DFT results

monoclinic ordered CoPTe0.75Se0.25 [Pc]
functional: GGA-PBEsol
bulk modulus: 138 GPa

trigonal NaLiZnTe2 [P3m1]
functional: r²SCAN
bulk modulus: 28 GPa

hexagonal FeNi7 [P-6m2]
functional: PET-OMat-S (machine-learned potential)
bulk modulus: 177 GPa

Pb2HgO2Cl2 [C2/m]
functional: GGA-PBEsol
bulk modulus: 31 GPa

tetragonal WIr2In [P4/mmm]
functional: GGA-PBEsol
bulk modulus: 254 GPa

tetragonal Zr3In2Al [P4/mmm]
functional: GGA-PBEsol
bulk modulus: 106 GPa

tetragonal HfZr2Cu [P4/mmm]
functional: GGA-PBEsol
bulk modulus: 116 GPa

Mg2ZnNiO4 [Cmmm]
functional: r²SCAN
remark: not the ground state
bulk modulus: 185 GPa

orthorhombic Ca2Zn4Al3Sn [C222]
functional: GGA-PBEsol
remark: doubtful: it relaxed to a cell whose proportions differ from the given one's by over 8%
bulk modulus: 66 GPa

monoclinic ordered Hf0.5Ti0.5SSe [P2/m]
functional: r2SCAN+D3(BJ)
bulk modulus: 37 GPa

tetragonal Ca4GeTe4Se [I4]
functional: PET-OMAD-S (machine-learned potential)
bulk modulus: 40 GPa

monoclinic BaCaWO3F4 [Cc]
functional: PET-OMAD-S (machine-learned potential)
bulk modulus: 50 GPa

Rb4Cd2PbSn [Amm2]
functional: MACE-MPA-0 (machine-learned potential)
bulk modulus: 10 GPa

orthorhombic Ti2GaSi3 [Amm2]
functional: PET-OMAD-S (machine-learned potential)
bulk modulus: 127 GPa

tetragonal Zr2Pt2GaBi [I-42d]
functional: GGA-PBEsol
bulk modulus: 138 GPa

tetragonal Cs2PdH4 [I4/mmm]
functional: HSE
bulk modulus: 12 GPa

orthorhombic La5RuSn2 [Pbam]
functional: GGA-PBEsol
bulk modulus: 53 GPa

ScRuIn [I4mm]
functional: GGA-PBEsol
bulk modulus: 128 GPa

orthorhombic ZrTiTaGe2 [Cmmm]
functional: GGA-PBEsol
bulk modulus: 161 GPa

monoclinic ScPd6Ga2 [C2/m]
functional: GGA-PBEsol
bulk modulus: 165 GPa

orthorhombic ordered Cs0.5Rb0.5AuO [Immm]
functional: r²SCAN
bulk modulus: 28 GPa

Cs2HfBrCl4I [I4mm]
functional: GGA-PBEsol
bulk modulus: 11 GPa

orthorhombic PbHgSn2Se4 [Cccm]
functional: PET-OMAD-S (machine-learned potential)
bulk modulus: 57 GPa

tetragonal VW2GeSi5 [I4mm]
functional: GGA-PBEsol
bulk modulus: 208 GPa

tetragonal Zr2Co2Cu [P4/mbm]
functional: GGA-PBEsol
bulk modulus: 158 GPa

triclinic ordered ReS0.5SeTe0.5 [P-1]
functional: PET-OMat-S+D3(BJ) (machine-learned potential)
bulk modulus: 60 GPa

Pt4PdCu7 [P-3m1]
functional: HSE12s
bulk modulus: 172 GPa

Sr6S5Se [C2/m]
functional: GGA-PBEsol
bulk modulus: 52 GPa

monoclinic Pd3TeSe3 [Cm]
functional: GGA-PBEsol
bulk modulus: 86 GPa

hexagonal Sc6PtS2 [P-62m]
functional: SevenNet-0 (machine-learned potential)
bulk modulus: 105 GPa

orthorhombic Sr4Cu4BiSb3 [Imm2]
functional: GGA-PBEsol
bulk modulus: 52 GPa

orthorhombic CaIrInGa2Al [Pmma]
functional: SevenNet-l3i5 (machine-learned potential)
bulk modulus: 73 GPa